Computed values

barium indium oxide (Ba8In8O19) (Cm, No. 8) by r2SCANh → volume 17.2 Å³ per atom
ThMo2Si2C (P4/mmm, No. 123) by r²SCAN → volume 16.0 Å³ per atom